We ran DFT (PBEsol) on ScTiGe [P4/nmm] and found that its shear modulus μ is 53 GPa and its Young's modulus is 137 GPa.

We ran r2SCAN meta-GGA on KWO<sub>3</sub> [Pn-3] and found that its shear modulus μ is 61 GPa and its Young's modulus is 154 GPa.

When RbTa<sub>8</sub>B<sub>2</sub>Te<sub>8</sub> [Pmn2<sub>1</sub>] is calculated with r2SCAN meta-GGA, the shear modulus μ is 11 GPa and the Young's modulus is 28 GPa.

When pyrite-type PtO<sub>2</sub> is calculated with r2SCAN meta-GGA, the shear modulus μ is 148 GPa and the Young's modulus is 378 GPa.